First-principles data

compound & space group & functional & result \\
\hline
CdHg2GeF6 & C2/m, #12 & r2SCAN+rVV10 & electron mass (along a) 0.39 m_e; electron mass (along b) 0.61 m_e; electron mass (normal to the ab plane) 1.0 m_e \\
WCs3Cl7 & P4/mbm, #127 & r2SCAN+U+rVV10 & electron mass (in the ab plane) 38 m_e; electron mass (along c) 1.3 m_e \\
RbInVCl6 & P-31c & r2SCAN+U+rVV10 & electron mass (in the ab plane) 1.1 m_e; electron mass (along c) 1.6 m_e \\
In2ErKBr6 & R3, #146 & r2SCAN+rVV10 & electron mass (in the ab plane) 1.4 m_e; electron mass (along c) 0.88 m_e \\
PaPr2Rb2Se6 & C2/m, #12 & r2SCAN+rVV10 & electron mass (at 12° from the normal to the bc plane) 1.3 m_e; electron mass (along b) 1.5 m_e; electron mass (at 12° from c) 2.0 m_e \\
PdRbCsBr4 & Pmmm, #47 & r2SCAN+rVV10 & electron mass (along b) 0.61 m_e; electron mass (along c) 0.81 m_e; electron mass (along a) 14 m_e \\
C16H16I2O14Zn2 & C2, #5 & r2SCAN+rVV10 & electron mass (along b) 18 m_e; electron mass (at 17° from [101]) 26 m_e \\
DyLa2Tl3Se6 & C2/m, #12 & r2SCAN+rVV10 & electron mass (at 8° from a) 0.63 m_e; electron mass (along b) 1.0 m_e; electron mass (at 8° from the normal to the ab plane) 2.3 m_e \\
Tl2ZnCl4 & P21/m & r2SCAN+rVV10 & electron mass (along b) 0.46 m_e; electron mass (at 17° from a) 0.55 m_e; electron mass (at 17° from the normal to the ab plane) 0.81 m_e \\
HgLiPO4 & I-4, #82 & r²SCAN & electron mass (in the ab plane) 0.67 m_e; electron mass (along c) 0.62 m_e \\
NiZnEu2O6 & P21/c, #14 & r2SCAN+U & electron mass (along [10−1]) 7.4 m_e; electron mass (at 21° from the normal to the bc plane) 8.2 m_e; electron mass (along b) 11 m_e \\
VSnMnF6 & P-31c, #163 & r2SCAN+U & electron mass (in the ab plane) 0.74 m_e; electron mass (along c) 0.64 m_e \\
TaBa2O3N & Cmcm, #63 & r²SCAN & electron mass (along c) 0.18 m_e; electron mass (along b) 0.29 m_e \\
CoMn3O8 & R-3m & r2SCAN+U & electron mass (in the ab plane) 4.6 m_e; electron mass (along c) 3.1 m_e \\
IrTlLi6O6 & R-3m, #166 & r²SCAN & electron mass (in the ab plane) 7.4 m_e; electron mass (along c) 7.9 m_e \\
Am2AtBr3 & P63mc & r2SCAN+rVV10 & electron mass (in the ab plane) 0.40 m_e; electron mass (along c) 1.5 m_e \\
RuAg3I2F6 & C2/m, #12 & r²SCAN & electron mass (along b) 19 m_e; electron mass (at 7° from [101]) 23 m_e \\
Fe2Sr3O4Cl2 & I4/mmm, #139 & r2SCAN+U & electron mass (in the ab plane) 2.2 m_e; electron mass (along c) 28 m_e \\
PuTbBaO6 & P-31c, #163 & r²SCAN & electron mass (in the ab plane) 16 m_e; electron mass (along c) 27 m_e \\
NpCuCl6 & C2/m, #12 & r2SCAN+rVV10 & electron mass (at 5° from [101]) 9.2 m_e; electron mass (along b) 9.3 m_e \\
(NH4)2SO3·H2O & P21/c, #14 & r2SCAN+rVV10 & electron mass (at 2° from the normal to the bc plane) 0.82 m_e; electron mass (at 2° from c) 1.1 m_e; electron mass (along b) 2.5 m_e \\
TaRb2Br4F2 & C2/m, #12 & r2SCAN+rVV10 & electron mass (along b) 9.3 m_e; electron mass (along a) 13 m_e \\
MoSr3O6 & C2/m, #12 & r²SCAN & electron mass (along b) 0.77 m_e; electron mass (at 11° from c) 1.1 m_e; electron mass (at 11° from the normal to the bc plane) 3.2 m_e \\
K3LaP2S8 & P21/c & r2SCAN+rVV10 & electron mass (at 12° from [10−1]) 0.68 m_e; electron mass (at 10° from [101]) 1.6 m_e \\
WInO4Cl & C2/m, #12 & r²SCAN & electron mass (along b) 1.7 m_e; electron mass (at 3° from c) 3.0 m_e; electron mass (at 3° from the normal to the bc plane) 7.0 m_e \\
KSnF3 & P-1 & r²SCAN & electron mass (at 11° from a) 1.7 m_e; electron mass (at 12° from b) 2.9 m_e; electron mass (at 11° from the normal to the ab plane) 21 m_e \\
TcLaLi2N4 & Pmn21, #31 & r²SCAN & electron mass (along a) 2.0 m_e; electron mass (along c) 2.3 m_e; electron mass (along b) 5.3 m_e \\
C19H15N3 & P-1 & r2SCAN+rVV10 & electron mass (at 26° from [1−11]) 39 m_e; electron mass (at 17° from [011]) 44 m_e \\
BaCaAg2P2 & P-3m1 & r²SCAN & electron mass (in the ab plane) 0.62 m_e; electron mass (along c) 0.84 m_e \\
CrV2(PO4)3 & C2/c & r2SCAN+U & electron mass (along a) 9.9 m_e; electron mass (along b) 23 m_e \\
Rh2O3(II)-type ferric oxide & - & r2SCAN+U & electron mass (along c) 6.3 m_e; electron mass (along b) 6.3 m_e; electron mass (along a) 6.6 m_e \\
Ba2(CN2)ICl & Cm & r2SCAN+rVV10 & electron mass (along b) 0.42 m_e; electron mass (at 5° from the normal to the ab plane) 0.45 m_e; electron mass (at 5° from a) 0.81 m_e \\